First-principles data

When the (11-20) surface of SnGe4S2Te3 [R3m] (8.1 Å film) is calculated with r2SCAN, the electron affinity (EA) is 3.95 eV.
We ran N12 on a sheet of W3Mo2S10 [Cm] (1 layer) and found that its electron affinity (EA) is 3.96 eV.
When the NiSbO2 (110) surface [C2221] (8.8 Å slab) is calculated with HSE06 (remark: doubtful), the electron affinity (EA) is 3.54 eV.
When the Hg3STe2 (010) surface [Cmc21] (7.7 Å slab) is calculated with HISS, the electron affinity (EA) is 4.14 eV.
When the CdHg3ZnSe5 (100) surface [Imm2] (8.5 Å slab) is calculated with HISS, the electron affinity (EA) is 4.38 eV.
When the (010) surface plane of PbHfO3 (lead hafnium oxide) [P21/m] (10.3 Å slab) is calculated with HSE06, the electron affinity (EA) is 1.92 eV.
When the K3BP2 (110) surface [C2/c] (12.3 Å slab) is calculated with HSE06, the electron affinity (EA) is 1.24 eV.
When the YSeO3F (001) surface [P21/c] (3.5 Å slab) is calculated with PBEsol, the electron affinity (EA) is 2.89 eV.